Calculated properties

1. tetragonal Pd4Pt4Si3Ge (I4mm): DFT-HSE06 calculated VBM–CBM gap 0.00 eV
2. trigonal CoNiCu6 (P3m1): r2SCAN+rVV10 calculated VBM–CBM gap 0.00 eV
3. monoclinic AlVNb2O8 (Cm): DFT-r2SCAN average volume per atom 12.3 Å³/atom
4. monoclinic SrCa5Ag6 (P2/m), Sr_Ca^0 (site 2 of 3), 24-atom supercell: DFT-HSE06 DOS within ~0.4 eV of EF 0.592 states/eV per atom
5. (010)-oriented orthorhombic ScSbTe3 surface (Pnma), thickness t = 4.2 Å: WC ionization potential (IP) 5.31 eV
6. (11-20)-oriented rhombohedral MgYAu4Zn2 surface (R-3m), thickness t = 9.0 Å: DFT-PBEsol DOS within ~0.2 eV of EF 0.459 states/eV per atom
7. Hf5ZrCO2 (Cm): SevenNet-0 (machine-learned potential) bulk modulus B0 165 GPa
8. U2Co3Ge (P63/mmc): SevenNet-0 (machine-learned potential) G_Hill 15.94 GPa, Young's modulus (Voigt–Reuss–Hill average) 46.37 GPa, elastic constant C11 200.6 GPa, elastic constant C12 128.7 GPa, elastic constant C13 155.1 GPa, elastic constant C33 316.1 GPa